Formula, System, Theory, Remark, ⁷¹Ga QCC (C_Q) [MHz]
low-density a-InGaZnO4 model with ρ = 5.53 g·cm⁻³, "Ga atom (bonded to 4 O; 3.76 Å from the defect) at interstitial H (charge +1; as a hydroxyl; nearest metals Zn at 2.3 Å, Zn at 2.4 Å, In at 2.5 Å, Ga at 2.7 Å and Ga at 3.4 Å)", LAK on r2SCAN geometries, such values missed their lab check; a learned potential made the glass, 15.8